Simulation summary

We ran r2SCAN on SrAlSn3 [C2/m, no. 12] and found that its spectral width of the hyperbolic regime is 0.00 eV and its mean ε2 over 800–2500 nm (interband only, no Drude term) is 48.

We ran r2SCAN on SrSc4Pd5 [P4/mmm, no. 123] and found that its spectral width of the hyperbolic regime is 0.00 eV and its mean ε2 over 800–2500 nm (interband only, no Drude term) is 32.

When La2IrAu [R-3m] is calculated with r2SCAN, the spectral width of the hyperbolic regime is 0.00 eV and the mean ε2 over 800–2500 nm (interband only, no Drude term) is 23.

We ran r2SCAN on LaPtGa4 [Cmcm, no. 63] and found that its spectral width of the hyperbolic regime is 0.00 eV and its mean ε2 over 800–2500 nm (interband only, no Drude term) is 46.

When Sr2Ir3PtSi4 [P-4m2, no. 115] is calculated with r2SCAN, the spectral width of the hyperbolic regime is 0.00 eV and the mean ε2 over 800–2500 nm (interband only, no Drude term) is 43.

We ran r2SCAN on PrNi2In [Pmma, no. 51] and found that its spectral width of the hyperbolic regime is 0.00 eV and its mean ε2 over 800–2500 nm (interband only, no Drude term) is 44.

When Sc2InSe [R3m, no. 160] is calculated with r2SCAN, the spectral width of the hyperbolic regime is 0.00 eV and the mean ε2 over 800–2500 nm (interband only, no Drude term) is 26.

We ran r2SCAN on Ni5SnP [P4/mmm] and found that its spectral width of the hyperbolic regime is 0.00 eV and its mean ε2 over 800–2500 nm (interband only, no Drude term) is 44.